Calculated properties

hexagonal GaN, Fe_Ga-P_N associate, charge -1, spin 2, about Cs symmetry, nucleus: Ga with 4 N at 1.91 to 1.96 Å, 3.14 Å from the atom with the most spin, mean of 2 alike | HSE06 (remark: the isotropic part lacks core polarization) | gallium-69 hyperfine parameter along the principal axis of weakest coupling: 12.5 MHz | ⁶⁹Ga A-tensor eigenvalue of intermediate magnitude: 13.2 MHz | ⁶⁹Ga A-tensor eigenvalue of largest magnitude: 15.3 MHz